Computed values

r²SCAN gives the Cu-doped Σ3 (111)[1-10] coherent twin grain boundary of fcc Rh (occupying Rh lattice sites, 5.33 solutes per nm²) a minimum Cu–Rh separation of 2.67 Å, a Bader charge on the copper solute of 0.22 e and a normal expansion relative to the clean grain boundary of -0.05 Å.